Calculated properties

amorphous SiBCN containing 8 atomic percent hydrogen (modeled as Si28B24N54C8H10), reaction B-C + HBr → B-Br + H-C of one molecule with one B-C bond, at one 1.61 Å bond picked for a low transition state and for a low product, with the attacked B bonded to 2 N and 1 C, and the leaving C to 4 B at angles of 109°, 111° and 118° to the bond, in the product
functional: r2SCAN+rVV10
remark: the glass is a bond-switching model
d(B–C) between the attacked and leaving atoms: 2.98 Å
r(B_attacked–Br_molecule): 2.03 Å
distance between the Br of the molecule and the transferred H: 3.19 Å
d(C_leaving–H_transferred): 1.08 Å